Computed values

According to DFT-r2SCAN, B5N2P2Sb (R3m) has a calculated density of 4.194 g/cm³, a mean NN distance of 1.775 Å, a lattice parameter a of 3.065 Å, a c lattice constant of 38.79 Å and a mean first-shell distance at the B site of 1.823 Å.